According to HSE06, Mg10Ni3O16 [Cm] has a volume per atom of 9.8 Å³ per atom.
At the r2SCAN+rVV10 level, Sr2HfTe4 [Pbam] shows a volume per atom of 34.6 Å³ per atom.
At the r2SCAN+rVV10 level, Ta14S29 [P1] shows a volume per atom of 20.6 Å³ per atom.
At the r²SCAN level, sulvanite-type Cu3TaSe4 shows a volume per atom of 22.7 Å³ per atom.
At the r²SCAN level, LuMgAlSiO6 [Pc] shows a volume per atom of 9.1 Å³ per atom.
According to r²SCAN, CoAlO3 [R-3] (NM calculation) has a volume per atom of 8.5 Å³ per atom.
According to r2SCAN+U, Ti15SiO32 [P1] has a volume per atom of 11.3 Å³ per atom.
At the r²SCAN level, Ti7Pd11In2 [P4/mmm] shows a volume per atom of 16.0 Å³ per atom.
According to r²SCAN, MgRu4Al7 [C2] has a volume per atom of 14.0 Å³ per atom.
According to r2SCAN+rVV10, AcTe3 [Cmcm] has a volume per atom of 34.3 Å³ per atom.
According to r2SCAN+U, TlNi2GeVO7 [R-3] has a volume per atom of 13.1 Å³ per atom.
At the r²SCAN level, MgCoCrO4 [P4122] shows a volume per atom of 9.9 Å³ per atom.
At the r2SCAN+rVV10 level, Ga4Sb3As [I-42m] shows a volume per atom of 26.9 Å³ per atom.
At the r²SCAN level, Li2Ir2B [P4/mbm] shows a volume per atom of 13.1 Å³ per atom.
At the r²SCAN level, YSc22MoSe24S24 [P1] shows a volume per atom of 21.6 Å³ per atom.
According to r²SCAN, Ti16WRu15 [Fm-3m] has a volume per atom of 14.5 Å³ per atom.